Calculated properties

We ran PBEsol on a 2D sheet of HfS₂ (P6₃/mmc, No. 194) (4-layer) and found that its electron affinity (EA) is 6.2 eV.
When Co₂NiCu₂ (Immm, No. 71) is calculated with r2SCAN, the N(E) within ~0.2 eV of EF is 0.726 states/eV per atom, the spin polarization near EF is -56.55 % and the highest spin magnetic moment among all atomic sites is 1.829 μ_B.
We ran PBEsol on MoAs (112̄0) (P6₃/mmc, No. 194) (film 8.3 angstroms in thickness) and found that its work function φ is 4.8 eV.
We ran MACE-MPA-0 (machine-learned potential) on the (100) surface of MgZn4O5 (I-4) (3.6 Å film) and found that its surface energy γ is 1.6 J/m2.